| Formula | Symmetry | Case | Method | Remark | E_surf [J/m2] |
|---|---|---|---|---|---|
| V5MoFe4 | P4/mmm | (110) surface, 4.1 Å film | DFT-PBEsol | - | 2.68 |
| orthorhombic Ba3Sr2Ca(100) surface | Cmmm | slab thickness = 16.6 Å | r2SCAN+SOC | doubtful: it includes the strain energy of another functional's geometry | 0.36 |
| Co3Al | P-6m2 | (11-20) surface, 5.1 Å film | PET-OMat-S (machine-learned potential) | - | 2.04 |
| rhombohedral SrCa8Bi6(0001) surface | R-3 | slab thickness = 14.5 Å | hybrid DFT (HSE06) | doubtful: it includes the strain energy of another functional's geometry | 0.43 |
| MgAgAs-type LuPtSb(110) surface | - | slab thickness = 11.4 Å | hybrid DFT (HSE06) | doubtful: it includes the strain energy of another functional's geometry | 1.31 |
| trigonal TaMoN2(11-20) surface | P-3m1 | slab thickness = 7.2 Å | DFT-PBEsol | - | 2.83 |
| rhombohedral CoCu(0001) surface | R-3m | slab thickness = 16.4 Å | DFT-PBEsol | - | 1.70 |
| Ti7Co6 | R-3m | (10-11) surface, 12.5 Å film | vdW-DF-C09 | doubtful: it includes the strain energy of another functional's geometry | 3.16 |
| tetragonal Ti2Mo2Ru(110) surface | I4/mmm | slab thickness = 8.7 Å | rMS-RPBEl | doubtful: it includes the strain energy of another functional's geometry | 2.66 |
| tetragonal Co2Zn2Ga(100) surface | P4/mbm | slab thickness = 5.9 Å | DFT (r2SCAN) | doubtful: this method may have relaxed the cell to another structure than the given one | 1.52 |
| PdNi5 | P-62m | (10-10) surface, 11.3 Å film | DFT (r2SCAN) | doubtful: it includes the strain energy of another functional's geometry | 2.22 |
| monoclinic Rh3Cu7(110) surface | C2/m | slab thickness = 7.0 Å | hybrid DFT (HSE06) | doubtful: it includes the strain energy of another functional's geometry | 1.77 |